{"compound": "ordered Si0.5Ge0.5", "space_group": "R-3m, No. 166", "method": "Tersoff (force field)", "atomic volume [Å^3/atom]": 21}